Simulation summary

Rh (Fm-3m), solute Ru on the (111) surface, unreconstructed, with the B step (close-packed, with a triangular microfacet), on the vicinal (332) surface with terraces 12.3 Å wide, one Ru per 8.0 Å of step, with Ru in place of a step-edge Rh atom; DFT (PBEsol); μ(Ru): 0.0 μ_B
Al₃Ni₂ (P3̄m1), vacancy-mediated migration of ruthenium, occupying the Al lattice site, associated with a missing Al atom; optB86b-vdW on r²SCAN geometries; transition-state ruthenium magnetic moment: 0 μ_B